DFT results

amorphous indium gallium oxide with an atomic In:Ga ratio of 1:1, Ga atom (bonded to 4 O; 2.54 Å from the defect) at an O vacancy with one H 3.3 Å away (charge -1; as H on metal; the missing O was bonded to 1 In and 2 Ga; the metals nearest to the vacant site are In at 1.5 Å, Ga at 1.7 Å, Ga at 2.7 Å, Ga at 3.5 Å and In at 3.7 Å) by r²SCAN (remark: not checked against measurements; a learned potential made the glass; metals trap two of the electrons, and in HSE06 such forms are almost never as stable as charge +1; without the cell's charged background, about 0.2 eV higher per unit of positive charge; with the core hole its sign may differ) → Ga 1s binding energy shift in the initial-state approximation, relative to the Ga mean in the pristine film -0.15 eV, Ga 1s binding energy shift in the initial-state approximation, relative to the same atom without the defect -0.22 eV
amorphous Ga-Zn oxide (Ga:Zn = 1:1), Ga atom (bonded to 4 O; 2.93 Å from the defect) at an O vacancy (charge +2; the missing O was bonded to 1 Ga and 2 Zn; nearest metals Ga at 2.3 Å, Zn at 2.4 Å, Zn at 2.9 Å, Ga at 2.9 Å and Ga at 3.1 Å) by r²SCAN (remark: not checked against measurements; a learned potential made the glass; without the cell's charged background, about 0.2 eV higher per unit of positive charge; with the core hole its sign may differ) → Ga 1s binding energy shift in the initial-state approximation, relative to the Ga mean in the pristine film 0.05 eV, Ga 1s binding energy shift in the initial-state approximation, relative to the same atom without the defect 0.25 eV
amorphous In-Ga-Zn oxide (In:Ga:Zn = 1:4:1), Ga atom (bonded to 4 O; 2.62 Å from the defect) at an O vacancy (charge 0; the missing O was bonded to 1 In, 1 Ga and 1 Zn; nearest metals In at 2.3 Å, Zn at 2.3 Å, Ga at 2.6 Å, Ga at 2.6 Å and Zn at 3.2 Å) by r²SCAN (remark: not checked against measurements; a learned potential made the glass; it may ionize in a larger cell; includes a lasting rearrangement of the glass; with the core hole its sign may differ) → Ga 1s binding energy shift in the initial-state approximation, relative to the Ga mean in the pristine film -0.10 eV, Ga 1s binding energy shift in the initial-state approximation, relative to the same atom without the defect 0.00 eV
a-InGaZnO₄ at a low density of 5.24 g/cm³, Ga atom (bonded to 4 O; 2.84 Å from the defect) at an O vacancy holding one H (charge -1; as H on metal; the missing O was bonded to 1 In, 1 Ga and 1 Zn; nearest metals Ga at 1.5 Å, Zn at 1.7 Å, In at 2.3 Å, Zn at 3.0 Å and Zn at 3.3 Å) by r²SCAN (remark: not checked against measurements; a learned potential made the glass; it may ionize in a larger cell; metals trap two of the electrons, and in HSE06 such forms are almost never as stable as charge +1; without the cell's charged background, about 0.2 eV higher per unit of positive charge; with the core hole its sign may differ) → Ga 1s binding energy shift in the initial-state approximation, relative to the Ga mean in the pristine film -0.17 eV, Ga 1s binding energy shift in the initial-state approximation, relative to the same atom without the defect 0.08 eV
amorphous In-Ga oxide (In:Ga = 2:1), Ga atom (bonded to 4 O; to 5 O without the defect; 3.64 Å from the defect) at an O vacancy (charge +2; the missing O was bonded to 4 In; nearest metals In at 2.1 Å, In at 2.2 Å, In at 2.4 Å, In at 2.7 Å and In at 3.2 Å) by r²SCAN (remark: not checked against measurements; a learned potential made the glass; without the cell's charged background, about 0.2 eV higher per unit of positive charge; with the core hole its sign may differ) → Ga 1s binding energy shift in the initial-state approximation, relative to the Ga mean in the pristine film 0.31 eV, Ga 1s binding energy shift in the initial-state approximation, relative to the same atom without the defect 0.32 eV
amorphous indium gallium oxide with an atomic In:Ga ratio of 1:2, Ga atom (with a share of the trapped electrons; neighbours O at 1.83, 1.84 and 1.92 Å; nearest metal In at 2.54 Å; 3.7 Å from the defect) at interstitial H (charge -1; as a hydroxyl; nearest metals Ga at 2.4 Å, Ga at 2.4 Å, Ga at 2.5 Å, In at 2.6 Å and Ga at 3.1 Å) by r²SCAN (remark: not checked against measurements; a learned potential made the glass; metals trap two of the electrons, and in HSE06 such forms are almost never as stable as charge +1; includes a lasting rearrangement of the glass; without the cell's charged background, about 0.2 eV higher per unit of positive charge; with the core hole its sign may differ) → Ga 1s binding energy shift in the initial-state approximation, relative to the Ga mean in the pristine film -0.09 eV, Ga 1s binding energy shift in the initial-state approximation, relative to the same atom without the defect 0.03 eV
amorphous In-Ga oxide (In:Ga = 1:5), Ga atom (bonded to 4 O; 3.22 Å from the defect) at an O vacancy (charge +2; the missing O was bonded to 1 In and 2 Ga; nearest metals Ga at 1.9 Å, In at 2.2 Å, Ga at 2.3 Å, Ga at 3.2 Å and Ga at 3.3 Å) by r²SCAN (remark: not checked against measurements; a learned potential made the glass; without the cell's charged background, about 0.2 eV higher per unit of positive charge; with the core hole its sign may differ) → Ga 1s binding energy shift in the initial-state approximation, relative to the Ga mean in the pristine film 0.08 eV, Ga 1s binding energy shift in the initial-state approximation, relative to the same atom without the defect -0.05 eV
amorphous gallium zinc oxide with an atomic Ga:Zn ratio of 2:1, Ga atom (bonded to 4 O; 3.94 Å from the defect) at an O vacancy (charge 0; the missing O was bonded to 2 Ga and 1 Zn; nearest metals Ga at 1.4 Å, Ga at 1.7 Å, Zn at 2.1 Å, Ga at 3.5 Å and Ga at 3.8 Å) by r²SCAN (remark: not checked against measurements; a learned potential made the glass; with the core hole its sign may differ) → Ga 1s binding energy shift in the initial-state approximation, relative to the Ga mean in the pristine film 0.25 eV, Ga 1s binding energy shift in the initial-state approximation, relative to the same atom without the defect 0.06 eV
amorphous Ga-Zn oxide (Ga:Zn = 5:1), Ga atom (bonded to 4 O; 2.90 Å from the defect) at an O vacancy holding one H (charge -1; as H on metal; the missing O was bonded to 2 Ga and 1 Zn; nearest metals Ga at 1.6 Å, Ga at 1.6 Å, Zn at 2.3 Å, Ga at 2.9 Å and Ga at 3.1 Å) by r²SCAN (remark: not checked against measurements; a learned potential made the glass; metals trap two of the electrons; without the cell's charged background, about 0.2 eV higher per unit of positive charge; with the core hole its sign may differ) → Ga 1s binding energy shift in the initial-state approximation, relative to the Ga mean in the pristine film 0.33 eV, Ga 1s binding energy shift in the initial-state approximation, relative to the same atom without the defect 0.06 eV
amorphous 3:2:1 indium-gallium-zinc oxide, Ga atom (bonded to 3 O and 1 H; to 4 O without the defect; 1.68 Å from the defect) at an O vacancy holding one H (charge -1; as H on metal; the missing O was bonded to 2 In and 2 Ga; nearest metals Ga at 1.7 Å, Ga at 1.9 Å, In at 2.9 Å, In at 3.4 Å and In at 3.4 Å) by r²SCAN (remark: not checked against measurements; a learned potential made the glass; it may ionize in a larger cell; metals trap two of the electrons, and in HSE06 such forms are almost never as stable as charge +1; includes a lasting rearrangement of the glass; without the cell's charged background, about 0.2 eV higher per unit of positive charge; with the core hole its sign may differ) → Ga 1s binding energy shift in the initial-state approximation, relative to the Ga mean in the pristine film 0.48 eV, Ga 1s binding energy shift in the initial-state approximation, relative to the same atom without the defect 0.36 eV
glassy Ga₂O₃, Ga atom (bonded to 4 O; to 5 O without the defect; 3.89 Å from the defect) at an O vacancy holding one H (charge +1; as H on metal; the missing O was bonded to 3 Ga; nearest metals Ga at 1.9 Å, Ga at 2.2 Å, Ga at 2.2 Å, Ga at 3.2 Å and Ga at 3.4 Å) by r²SCAN (remark: not checked against measurements; a learned potential made the glass; without the cell's charged background, about 0.2 eV higher per unit of positive charge; with the core hole its sign may differ) → Ga 1s binding energy shift in the initial-state approximation, relative to the Ga mean in the pristine film 0.53 eV, Ga 1s binding energy shift in the initial-state approximation, relative to the same atom without the defect 0.16 eV
amorphous In-Ga-Zn oxide (In:Ga:Zn = 1:1:4), Ga atom (neighbours O at 1.84, 1.85 and 1.87 Å; H at 1.64 Å; nearest metal Zn at 2.98 Å; 1.64 Å from the defect) at an O vacancy holding one H (charge +1; as H on metal; the missing O was bonded to 1 In, 1 Ga and 2 Zn; nearest metals Ga at 1.8 Å, Zn at 2.0 Å, In at 2.5 Å, Zn at 2.6 Å and Ga at 3.2 Å) by r²SCAN (remark: not checked against measurements; a learned potential made the glass; without the cell's charged background, about 0.2 eV higher per unit of positive charge; with the core hole its sign may differ) → Ga 1s binding energy shift in the initial-state approximation, relative to the Ga mean in the pristine film 0.61 eV, Ga 1s binding energy shift in the initial-state approximation, relative to the same atom without the defect 0.52 eV
amorphous 2:3:1 indium-gallium-zinc oxide, Ga atom (bonded to 5 O; 3.69 Å from the defect) at interstitial H (charge +1; as a hydroxyl; nearest metals Zn at 2.5 Å, Ga at 2.6 Å, In at 2.6 Å, In at 2.7 Å and In at 2.7 Å) by r²SCAN (remark: not checked against measurements; a learned potential made the glass; without the cell's charged background, about 0.2 eV higher per unit of positive charge; with the core hole its sign may differ) → Ga 1s binding energy shift in the initial-state approximation, relative to the Ga mean in the pristine film 0.24 eV, Ga 1s binding energy shift in the initial-state approximation, relative to the same atom without the defect 0.07 eV